Relaxed structures from a DFT study of AlH(CH3) adsorbed on Al-terminated RuAl(100) precovered with 2.5 acac per nm²

They can include metastable forms and reference structures, such as a clean host or a free molecule. Learned potentials proposed many of the starting structures, and made any amorphous part.

A slab (Al73C21H32O8Ru54), relaxed in rev-vdW-DF2 with the first 72 atoms held:
188
Lattice="12.6974 0 0 0 12.6974 0 0 0 27.5" pbc="T T F"
Al 0 0 6
Al 4.233 0 6
Al 8.465 0 6
Al 2.116 2.116 6
Al 6.349 2.116 6
Al 10.581 2.116 6
Al 0 4.233 6
Al 4.233 4.233 6
Al 8.465 4.233 6
Al 2.116 6.349 6
Al 6.349 6.349 6
Al 10.581 6.349 6
Al 0 8.465 6
Al 4.233 8.465 6
Al 8.465 8.465 6
Al 2.116 10.581 6
Al 6.349 10.581 6
Al 10.581 10.581 6
Ru 2.116 0 7.496
Ru 6.349 0 7.496
Ru 10.581 0 7.496
Ru 0 2.116 7.496
Ru 4.233 2.116 7.496
Ru 8.465 2.116 7.496
Ru 2.116 4.233 7.496
Ru 6.349 4.233 7.496
Ru 10.581 4.233 7.496
Ru 0 6.349 7.496
Ru 4.233 6.349 7.496
Ru 8.465 6.349 7.496
Ru 2.116 8.465 7.496
Ru 6.349 8.465 7.496
Ru 10.581 8.465 7.496
Ru 0 10.581 7.496
Ru 4.233 10.581 7.496
Ru 8.465 10.581 7.496
Al 0 0 8.993
Al 4.233 0 8.993
Al 8.465 0 8.993
Al 2.116 2.116 8.993
Al 6.349 2.116 8.993
Al 10.581 2.116 8.993
Al 0 4.233 8.993
Al 4.233 4.233 8.993
Al 8.465 4.233 8.993
Al 2.116 6.349 8.993
Al 6.349 6.349 8.993
Al 10.581 6.349 8.993
Al 0 8.465 8.993
Al 4.233 8.465 8.993
Al 8.465 8.465 8.993
Al 2.116 10.581 8.993
Al 6.349 10.581 8.993
Al 10.581 10.581 8.993
Ru 2.116 0 10.489
Ru 6.349 0 10.489
Ru 10.581 0 10.489
Ru 0 2.116 10.489
Ru 4.233 2.116 10.489
Ru 8.465 2.116 10.489
Ru 2.116 4.233 10.489
Ru 6.349 4.233 10.489
Ru 10.581 4.233 10.489
Ru 0 6.349 10.489
Ru 4.233 6.349 10.489
Ru 8.465 6.349 10.489
Ru 2.116 8.465 10.489
Ru 6.349 8.465 10.489
Ru 10.581 8.465 10.489
Ru 0 10.581 10.489
Ru 4.233 10.581 10.489
Ru 8.465 10.581 10.489
Al 10.597 2.13 11.936
Al 8.47 4.246 11.948
Al 4.257 0.001 11.999
Al 8.439 0.002 11.953
Al 2.122 2.11 11.966
Al 6.338 2.098 11.967
Al 0.008 4.244 11.972
Al 4.227 4.222 11.973
Al 6.341 6.343 11.962
Al 2.117 6.352 11.973
Al 10.581 6.367 11.971
Al 8.475 8.442 11.953
Al 4.223 8.466 11.965
Al 12.684 8.472 11.981
Al 2.093 10.583 11.995
Al 6.314 10.596 11.981
Al 10.595 10.57 11.963
Al 0.038 12.689 11.965
Ru 8.45 10.569 13.42
Ru 10.607 12.685 13.444
Ru 0.009 2.145 13.515
Ru 4.238 2.111 13.521
Ru 8.482 2.12 13.451
Ru 6.335 4.25 13.512
Ru 10.615 4.242 13.521
Ru 2.118 4.255 13.526
Ru 4.224 6.314 13.524
Ru 8.441 6.346 13.525
Ru 0.017 6.361 13.527
Ru 6.351 8.424 13.508
Ru 2.075 8.463 13.512
Ru 4.205 10.597 13.534
Ru 10.587 8.521 13.56
Ru 12.65 10.567 13.587
Ru 2.146 12.669 13.56
Ru 6.366 12.684 13.687
Al 10.584 2.101 14.724
Al 8.48 4.21 14.724
Al 10.581 6.378 14.738
Al 4.206 8.455 14.719
Al 0.002 0.012 14.754
Al 8.572 0.006 14.761
Al 2.129 2.122 14.753
Al 6.374 2.17 14.764
Al 8.464 8.485 14.778
Al 6.333 10.463 14.84
Al 4.219 4.22 14.931
Al 0.032 4.273 14.945
Al 6.321 6.333 14.937
Al 2.125 6.365 14.922
Al 2.095 10.542 14.946
Al 4.227 -0.001 14.994
Al 12.686 8.458 14.969
Al 10.444 10.654 15.013
O 8.529 12.395 16.543
H 4.593 12.639 16.641
O 2.103 6.373 16.728
O 6.469 10.675 16.721
Al 6.596 12.538 16.715
O 4.104 4.093 16.756
O -0.001 4.306 16.762
O 6.25 6.062 16.76
O 12.552 8.386 16.784
O 2.015 10.36 16.75
C 9.459 11.294 16.906
H 8.794 5.257 17.333
H 11.049 12.695 17.367
C 7.367 9.93 17.492
C 8.699 10.196 17.533
C 6.693 5.285 17.697
H 6.071 8.23 17.763
C 4.676 3.785 17.866
C 10.473 11.899 17.871
C 0.295 4.343 18.012
C 2.121 6.099 17.976
C 12.594 8.685 18.031
C 1.698 10.459 17.989
H 3.848 1.85 18.138
C 8.102 5.521 18.16
H 9.282 9.546 18.193
H 11.189 11.138 18.218
C 5.931 4.269 18.284
H 8.273 6.588 18.359
H 4.141 6.652 18.363
H 10.654 7.873 18.411
C 6.648 8.952 18.361
H 2.179 12.501 18.358
H 12.38 2.36 18.531
C 6.578 0.574 18.552
H 6.96 1.604 18.605
C 1.268 5.166 18.599
C 0.73 9.657 18.616
H 3.519 11.391 18.625
C 3.926 2.795 18.706
H 11.121 3.582 18.724
H 2.958 7.933 18.688
C 3.142 6.85 18.786
C 2.433 11.509 18.773
H 9.975 12.35 18.751
H 2.901 3.166 18.861
C 12.197 3.395 18.871
C 11.641 7.905 18.898
H 8.364 4.922 19.042
H 11.994 6.863 18.972
H 7.342 8.407 19.015
H 5.931 9.499 18.999
H 5.602 0.535 19.054
H 7.286 12.637 19.115
H 6.351 3.801 19.174
H 4.406 2.599 19.671
H 1.384 5.066 19.679
H 0.6 9.812 19.687
H 3.132 6.575 19.848
H 2.191 11.49 19.842
H 12.441 3.474 19.937
H 11.547 8.322 19.909

A slab (Al73C21H32O8Ru54), relaxed in rev-vdW-DF2 with the first 72 atoms held:
188
Lattice="12.6974 0 0 0 12.6974 0 0 0 27.5" pbc="T T F"
Al 0 0 6
Al 4.233 0 6
Al 8.465 0 6
Al 2.116 2.116 6
Al 6.349 2.116 6
Al 10.581 2.116 6
Al 0 4.233 6
Al 4.233 4.233 6
Al 8.465 4.233 6
Al 2.116 6.349 6
Al 6.349 6.349 6
Al 10.581 6.349 6
Al 0 8.465 6
Al 4.233 8.465 6
Al 8.465 8.465 6
Al 2.116 10.581 6
Al 6.349 10.581 6
Al 10.581 10.581 6
Ru 2.116 0 7.496
Ru 6.349 0 7.496
Ru 10.581 0 7.496
Ru 0 2.116 7.496
Ru 4.233 2.116 7.496
Ru 8.465 2.116 7.496
Ru 2.116 4.233 7.496
Ru 6.349 4.233 7.496
Ru 10.581 4.233 7.496
Ru 0 6.349 7.496
Ru 4.233 6.349 7.496
Ru 8.465 6.349 7.496
Ru 2.116 8.465 7.496
Ru 6.349 8.465 7.496
Ru 10.581 8.465 7.496
Ru 0 10.581 7.496
Ru 4.233 10.581 7.496
Ru 8.465 10.581 7.496
Al 0 0 8.993
Al 4.233 0 8.993
Al 8.465 0 8.993
Al 2.116 2.116 8.993
Al 6.349 2.116 8.993
Al 10.581 2.116 8.993
Al 0 4.233 8.993
Al 4.233 4.233 8.993
Al 8.465 4.233 8.993
Al 2.116 6.349 8.993
Al 6.349 6.349 8.993
Al 10.581 6.349 8.993
Al 0 8.465 8.993
Al 4.233 8.465 8.993
Al 8.465 8.465 8.993
Al 2.116 10.581 8.993
Al 6.349 10.581 8.993
Al 10.581 10.581 8.993
Ru 2.116 0 10.489
Ru 6.349 0 10.489
Ru 10.581 0 10.489
Ru 0 2.116 10.489
Ru 4.233 2.116 10.489
Ru 8.465 2.116 10.489
Ru 2.116 4.233 10.489
Ru 6.349 4.233 10.489
Ru 10.581 4.233 10.489
Ru 0 6.349 10.489
Ru 4.233 6.349 10.489
Ru 8.465 6.349 10.489
Ru 2.116 8.465 10.489
Ru 6.349 8.465 10.489
Ru 10.581 8.465 10.489
Ru 0 10.581 10.489
Ru 4.233 10.581 10.489
Ru 8.465 10.581 10.489
Al 10.597 2.129 11.936
Al 8.47 4.245 11.948
Al 4.257 0.001 11.999
Al 8.439 0.002 11.953
Al 2.122 2.111 11.967
Al 6.338 2.098 11.967
Al 0.009 4.244 11.972
Al 4.227 4.222 11.974
Al 6.341 6.343 11.962
Al 2.118 6.352 11.974
Al 10.582 6.366 11.97
Al 8.475 8.442 11.952
Al 4.223 8.466 11.965
Al 12.685 8.471 11.981
Al 2.093 10.582 11.995
Al 6.313 10.596 11.981
Al 10.595 10.57 11.963
Al 0.038 12.69 11.964
Ru 8.449 10.568 13.419
Ru 10.608 12.685 13.443
Ru 0.01 2.145 13.515
Ru 4.239 2.111 13.521
Ru 8.482 2.119 13.451
Ru 6.336 4.249 13.512
Ru 10.615 4.242 13.52
Ru 2.118 4.255 13.528
Ru 4.224 6.314 13.526
Ru 8.441 6.346 13.524
Ru 0.017 6.361 13.528
Ru 6.351 8.423 13.508
Ru 2.075 8.463 13.514
Ru 4.205 10.597 13.534
Ru 10.586 8.521 13.557
Ru 12.651 10.567 13.585
Ru 2.147 12.669 13.56
Ru 6.367 12.683 13.688
Al 10.585 2.101 14.724
Al 8.48 4.209 14.723
Al 10.58 6.378 14.738
Al 4.207 8.455 14.72
Al 0.003 0.011 14.753
Al 8.574 0.005 14.762
Al 2.129 2.122 14.753
Al 6.375 2.17 14.764
Al 8.464 8.485 14.778
Al 6.333 10.462 14.839
Al 4.22 4.219 14.931
Al 0.031 4.272 14.945
Al 6.322 6.332 14.938
Al 2.124 6.365 14.924
Al 2.093 10.543 14.947
Al 4.228 -0.001 14.996
Al 12.685 8.459 14.967
Al 10.445 10.652 15.01
O 8.534 12.39 16.544
H 4.595 12.639 16.642
O 2.093 6.367 16.73
O 6.471 10.672 16.721
Al 6.6 12.534 16.716
O 4.114 4.095 16.758
O 12.686 4.302 16.763
O 6.261 6.061 16.761
O 12.551 8.406 16.782
O 2.017 10.384 16.753
C 9.462 11.286 16.903
H 8.809 5.259 17.329
H 11.056 12.682 17.368
C 7.369 9.924 17.489
C 8.701 10.188 17.528
C 6.707 5.281 17.693
H 6.068 8.228 17.762
C 4.691 3.779 17.862
C 10.48 11.884 17.869
C 0.298 4.323 18.01
C 2.127 6.077 17.975
C 12.613 8.678 18.033
C 1.741 10.429 18.004
H 3.869 1.841 18.128
C 8.116 5.517 18.157
H 9.284 9.536 18.187
H 11.196 11.12 18.21
C 5.948 4.259 18.277
H 4.15 6.633 18.336
H 8.284 6.585 18.36
H 10.667 7.886 18.424
C 6.65 8.947 18.36
H 2.295 12.44 18.448
H 12.393 2.335 18.516
C 6.585 0.562 18.556
H 6.972 1.591 18.614
C 1.278 5.138 18.596
C 0.773 9.623 18.626
H 3.605 11.278 18.628
C 3.945 2.784 18.699
H 11.131 3.551 18.728
H 2.966 7.898 18.714
C 3.159 6.815 18.782
C 2.528 11.423 18.811
H 9.986 12.331 18.753
H 2.919 3.151 18.855
C 12.209 3.366 18.866
H 12 6.845 18.943
C 11.661 7.893 18.897
H 8.379 4.917 19.037
H 7.344 8.398 19.01
H 5.938 9.495 19.001
H 5.611 0.524 19.061
H 7.293 12.622 19.115
H 6.371 3.787 19.163
H 4.426 2.586 19.663
H 1.404 5.026 19.674
H 0.67 9.746 19.705
H 3.17 6.514 19.838
H 12.46 3.436 19.931
H 11.588 8.289 19.918
H 2.314 11.363 19.886

A slab (Al73C21H32O8Ru54), relaxed in rev-vdW-DF2 with the first 72 atoms held:
188
Lattice="12.6974 0 0 0 12.6974 0 0 0 27.5" pbc="T T F"
Al 0 0 6
Al 4.233 0 6
Al 8.465 0 6
Al 2.116 2.116 6
Al 6.349 2.116 6
Al 10.581 2.116 6
Al 0 4.233 6
Al 4.233 4.233 6
Al 8.465 4.233 6
Al 2.116 6.349 6
Al 6.349 6.349 6
Al 10.581 6.349 6
Al 0 8.465 6
Al 4.233 8.465 6
Al 8.465 8.465 6
Al 2.116 10.581 6
Al 6.349 10.581 6
Al 10.581 10.581 6
Ru 2.116 0 7.496
Ru 6.349 0 7.496
Ru 10.581 0 7.496
Ru 0 2.116 7.496
Ru 4.233 2.116 7.496
Ru 8.465 2.116 7.496
Ru 2.116 4.233 7.496
Ru 6.349 4.233 7.496
Ru 10.581 4.233 7.496
Ru 0 6.349 7.496
Ru 4.233 6.349 7.496
Ru 8.465 6.349 7.496
Ru 2.116 8.465 7.496
Ru 6.349 8.465 7.496
Ru 10.581 8.465 7.496
Ru 0 10.581 7.496
Ru 4.233 10.581 7.496
Ru 8.465 10.581 7.496
Al 0 0 8.993
Al 4.233 0 8.993
Al 8.465 0 8.993
Al 2.116 2.116 8.993
Al 6.349 2.116 8.993
Al 10.581 2.116 8.993
Al 0 4.233 8.993
Al 4.233 4.233 8.993
Al 8.465 4.233 8.993
Al 2.116 6.349 8.993
Al 6.349 6.349 8.993
Al 10.581 6.349 8.993
Al 0 8.465 8.993
Al 4.233 8.465 8.993
Al 8.465 8.465 8.993
Al 2.116 10.581 8.993
Al 6.349 10.581 8.993
Al 10.581 10.581 8.993
Ru 2.116 0 10.489
Ru 6.349 0 10.489
Ru 10.581 0 10.489
Ru 0 2.116 10.489
Ru 4.233 2.116 10.489
Ru 8.465 2.116 10.489
Ru 2.116 4.233 10.489
Ru 6.349 4.233 10.489
Ru 10.581 4.233 10.489
Ru 0 6.349 10.489
Ru 4.233 6.349 10.489
Ru 8.465 6.349 10.489
Ru 2.116 8.465 10.489
Ru 6.349 8.465 10.489
Ru 10.581 8.465 10.489
Ru 0 10.581 10.489
Ru 4.233 10.581 10.489
Ru 8.465 10.581 10.489
Al 2.091 10.592 11.945
Al 4.244 0.036 11.956
Al 2.122 2.123 11.95
Al 6.355 2.093 11.992
Al 10.572 2.097 11.992
Al 0.003 4.232 11.954
Al 8.465 4.213 11.961
Al 4.242 4.262 11.987
Al 2.135 6.349 11.962
Al 6.324 6.314 11.974
Al 10.585 6.335 11.957
Al 4.22 8.44 11.958
Al 0.001 8.483 11.956
Al 8.485 8.485 11.952
Al 6.37 10.595 11.971
Al 10.566 10.597 11.999
Al 8.473 12.685 11.996
Al 12.67 12.688 11.984
Ru 6.351 8.447 13.412
Ru 4.242 10.61 13.438
Ru 2.095 0.015 13.491
Ru 4.262 2.149 13.542
Ru 8.468 2.074 13.53
Ru 12.677 2.102 13.506
Ru 2.152 4.248 13.494
Ru 6.335 4.207 13.523
Ru 10.592 4.223 13.539
Ru 8.486 6.351 13.478
Ru 12.673 6.369 13.5
Ru 2.103 8.484 13.468
Ru 10.606 8.462 13.481
Ru 8.439 10.589 13.583
Ru 12.663 10.596 13.563
Ru 6.365 12.654 13.573
Ru 10.567 12.674 13.607
Ru 4.25 6.375 13.711
Al 4.223 0.006 14.741
Al 2.121 2.143 14.724
Al 0.035 4.224 14.724
Al 8.456 4.212 14.726
Al 8.453 8.457 14.748
Al 2.117 10.592 14.725
Al 6.472 6.331 14.844
Al 2.056 6.376 14.753
Al 0.036 8.471 14.85
Al 4.216 8.594 14.777
Al 12.69 0.019 14.938
Al 6.375 2.093 14.939
Al 10.547 6.372 14.882
Al 10.572 2.104 14.95
Al 4.256 4.222 14.989
Al 6.295 10.448 14.989
Al 10.543 10.501 14.966
Al 8.454 12.678 14.994
H 4.323 4.593 16.62
O 4.549 8.551 16.564
O 0.018 0.345 16.746
O 6.258 6.481 16.735
Al 4.394 6.606 16.669
O 10.687 6.763 16.703
O 6.334 2.131 16.752
O 10.478 2.229 16.786
O 10.702 10.05 16.809
O 8.329 12.682 16.81
C 5.668 9.482 16.88
H 12.448 4.973 17.245
C 11.871 7.051 17.157
C 12.41 8.363 17.268
H 2.541 1.108 17.358
C 7.044 7.399 17.446
C 11.751 9.631 17.431
H 4.293 11.089 17.363
C 6.789 8.733 17.468
C 0.432 1.117 17.695
H 8.654 5.999 17.663
C 12.652 5.922 17.767
H 1.035 6.107 17.794
H 0.688 8.35 17.767
C 5.104 10.517 17.848
C 11.046 2.524 17.9
C 6.482 2.037 18.02
C 8.209 0.192 18.066
H 7.493 9.332 18.058
C 1.834 0.887 18.183
H 5.882 11.235 18.152
C 12.331 2.101 18.294
H 10.064 4.38 18.27
C 8.078 6.71 18.272
H 12.044 11.552 18.348
C 3.522 6.474 18.446
H 1.986 12.522 18.429
C 12.308 10.506 18.52
H 4.609 2.906 18.584
H 5.955 4.033 18.56
H 2.829 7.307 18.648
H 0.701 10.395 18.608
H 9.208 11.058 18.557
C 7.337 1.124 18.657
H 3.018 5.52 18.654
H 8.778 7.426 18.723
C 5.676 3.004 18.841
C 10.249 3.428 18.797
H 12.307 5.787 18.811
H 4.688 10.039 18.755
H 10.117 12.523 18.929
H 2.093 1.513 19.046
H 9.263 2.973 18.982
C 9.108 12.077 18.956
H 7.585 6.135 19.077
H 0.036 2.566 19.196
H 4.349 6.576 19.174
H 11.873 10.185 19.485
H 7.343 1.156 19.746
H 10.748 3.63 19.753
H 5.817 2.862 19.92
H 8.762 12.06 19.998

A slab (Al73C21H32O8Ru54), relaxed in rev-vdW-DF2 with the first 72 atoms held:
188
Lattice="12.6974 0 0 0 12.6974 0 0 0 27.5" pbc="T T F"
Al 0 0 6
Al 4.233 0 6
Al 8.465 0 6
Al 2.116 2.116 6
Al 6.349 2.116 6
Al 10.581 2.116 6
Al 0 4.233 6
Al 4.233 4.233 6
Al 8.465 4.233 6
Al 2.116 6.349 6
Al 6.349 6.349 6
Al 10.581 6.349 6
Al 0 8.465 6
Al 4.233 8.465 6
Al 8.465 8.465 6
Al 2.116 10.581 6
Al 6.349 10.581 6
Al 10.581 10.581 6
Ru 2.116 0 7.496
Ru 6.349 0 7.496
Ru 10.581 0 7.496
Ru 0 2.116 7.496
Ru 4.233 2.116 7.496
Ru 8.465 2.116 7.496
Ru 2.116 4.233 7.496
Ru 6.349 4.233 7.496
Ru 10.581 4.233 7.496
Ru 0 6.349 7.496
Ru 4.233 6.349 7.496
Ru 8.465 6.349 7.496
Ru 2.116 8.465 7.496
Ru 6.349 8.465 7.496
Ru 10.581 8.465 7.496
Ru 0 10.581 7.496
Ru 4.233 10.581 7.496
Ru 8.465 10.581 7.496
Al 0 0 8.993
Al 4.233 0 8.993
Al 8.465 0 8.993
Al 2.116 2.116 8.993
Al 6.349 2.116 8.993
Al 10.581 2.116 8.993
Al 0 4.233 8.993
Al 4.233 4.233 8.993
Al 8.465 4.233 8.993
Al 2.116 6.349 8.993
Al 6.349 6.349 8.993
Al 10.581 6.349 8.993
Al 0 8.465 8.993
Al 4.233 8.465 8.993
Al 8.465 8.465 8.993
Al 2.116 10.581 8.993
Al 6.349 10.581 8.993
Al 10.581 10.581 8.993
Ru 2.116 0 10.489
Ru 6.349 0 10.489
Ru 10.581 0 10.489
Ru 0 2.116 10.489
Ru 4.233 2.116 10.489
Ru 8.465 2.116 10.489
Ru 2.116 4.233 10.489
Ru 6.349 4.233 10.489
Ru 10.581 4.233 10.489
Ru 0 6.349 10.489
Ru 4.233 6.349 10.489
Ru 8.465 6.349 10.489
Ru 2.116 8.465 10.489
Ru 6.349 8.465 10.489
Ru 10.581 8.465 10.489
Ru 0 10.581 10.489
Ru 4.233 10.581 10.489
Ru 8.465 10.581 10.489
Al 8.481 0.014 11.941
Al 6.356 2.122 11.941
Al 4.229 4.233 11.94
Al 2.111 2.102 11.951
Al 10.573 2.135 11.966
Al 12.681 4.247 11.982
Al 8.478 4.259 11.987
Al 6.368 6.33 11.951
Al 10.578 6.346 11.997
Al 2.094 6.357 11.96
Al 8.479 8.44 11.972
Al 4.193 8.494 11.975
Al 12.674 8.464 12.011
Al 2.142 10.575 12.002
Al 6.322 10.589 11.955
Al 10.627 10.573 11.965
Al 0.01 12.68 11.975
Al 4.217 12.668 11.967
Ru 6.328 8.458 13.415
Ru 8.5 10.57 13.428
Ru 6.36 0.003 13.466
Ru 10.617 0.034 13.521
Ru 4.25 2.124 13.481
Ru 8.476 2.147 13.483
Ru 12.661 2.117 13.478
Ru 2.093 4.223 13.513
Ru 6.359 4.229 13.508
Ru 4.234 6.346 13.477
Ru 2.084 8.477 13.538
Ru 2.101 12.666 13.539
Ru 10.579 4.237 13.579
Ru 12.66 6.335 13.568
Ru 8.472 6.364 13.577
Ru 10.543 8.445 13.573
Ru 0.035 10.586 13.583
Ru 4.267 10.564 13.728
Al 8.478 0.005 14.716
Al 2.113 2.091 14.706
Al 4.233 4.241 14.734
Al 2.098 6.354 14.734
Al 10.587 10.593 14.747
Al 4.244 0.06 14.761
Al 6.381 2.09 14.765
Al 6.347 6.371 14.771
Al 6.505 10.588 14.777
Al 0.008 0.046 14.945
Al 10.538 2.145 14.949
Al 12.693 4.181 14.944
Al 4.209 8.357 14.853
Al 8.455 4.243 14.957
Al 10.56 6.344 14.986
Al 8.345 8.505 14.972
Al 12.66 8.459 14.964
Al 2.109 10.554 14.997
O 6.473 10.25 16.571
H 2.524 10.464 16.634
Al 4.519 10.463 16.588
O 0.055 0.413 16.732
O 0.102 3.566 16.698
O 10.268 2.111 16.768
O 8.114 4.085 16.765
O 10.499 6.336 16.808
O 12.56 8.413 16.796
O 4.373 8.599 16.763
C 7.387 9.114 16.86
H 2.482 4.627 17.334
H 9.046 10.424 17.333
C 7.508 3.115 17.402
H 5.579 4.06 17.359
C 5.291 7.775 17.43
C 6.631 7.996 17.433
C 9.404 1.452 17.487
H 3.998 6.066 17.528
H 10.51 12.311 17.618
C 8.071 1.858 17.683
C 0.91 3.268 17.659
C 8.455 9.629 17.816
H 3.697 12.647 17.826
C 0.59 0.715 17.857
C 10.943 6.178 17.999
H 7.228 7.26 17.984
C 0.068 7.931 17.967
C 4.431 11.845 18.016
C 6.205 3.479 18.057
H 2.1 8.577 18.081
H 9.148 8.817 18.094
C 1.043 1.993 18.244
C 1.787 4.375 18.16
C 4.605 6.699 18.199
H 5.422 12.302 18.163
C 9.941 0.293 18.274
H 7.455 1.191 18.289
H 10.474 4.131 18.315
H 1.508 11.551 18.285
H 5.649 2.599 18.409
H 1.194 5.28 18.356
C 11.994 6.921 18.563
H 5.326 6.067 18.73
C 1.218 8.515 18.738
H 8.01 10.049 18.739
C 10.287 5.099 18.81
H 9.195 5.24 18.795
C 0.816 12.251 18.783
H 9.153 12.438 18.799
H 6.41 4.133 18.925
H 3.914 7.141 18.935
H 12.563 11.712 18.925
H 10.662 0.683 19.016
H 2.376 4.099 19.044
H 0.975 9.547 19.032
H 4.136 11.369 18.97
H 1.632 1.988 19.162
H 12.257 6.666 19.59
H 1.45 7.938 19.641
H 10.653 5.07 19.844
H 1.225 12.545 19.757
